- HfTaSe2Te2, sheet: GGA-PBEsol lattice constant a 3.647 angstrom, b-axis lattice constant 6.330 angstrom, mean nearest-neighbour (NN) spacing 2.668 angstrom, thickness d from the bottommost to the topmost atom 3.449 angstrom
- Li2TaNbO6 (space group C2), +1% uniaxial strain along [010]: GGA-PBE lattice constant a 5.082 angstrom, b-axis lattice constant 9.820 angstrom, unit-cell parameter c 5.145 angstrom, crystal density 5.039 g cm⁻³, mean nearest-neighbour (NN) spacing 1.982 angstrom, min. Li–1NN distance 2.049 angstrom